First-principles data

an m-HfO2 (110) slab in vacuum (P21/c, 8 cation layers) (38 Å² surface cell, 1 HCl added to each of the top and bottom faces) was studied in LDA on r²SCAN+rVV10 geometries (remark: not checked against measurements; sensitive to the arrangement of H), where its size of the vacuum-level shift from one face to the other equals 0.00 eV. a T-phase (P42/nmc) ZrO2 (101) film with 3 layers of metal ions and vacuum on both sides (Miller indices referred to a 3.6 × 3.6 × 5.2 Å cell, 4 H2O adsorbed per 45 Å² surface cell on each side) was studied in HSE06 on r²SCAN+rVV10 geometries (remark: not checked against measurements; sensitive to the arrangement of H), where its size of the vacuum-level shift from one face to the other equals 0.01 eV and its change in ionization potential relative to the bare film (from the bulk VBM, averaged over both surfaces) equals -1.66 eV. an m-Hf0.5Zr0.5O2 (-111) slab in vacuum (P21/c, 5 cation layers) (alternating Hf and Zr planes, 1 HF adsorbed per 44 Å² cell on each surface) was studied in r²SCAN+rVV10 (remark: not checked against measurements; sensitive to the arrangement of H), where its size of the vacuum-level shift from one face to the other equals 0.08 eV and its change in ionization potential relative to the bare film (from the bulk VBM, averaged over both surfaces) equals -0.42 eV.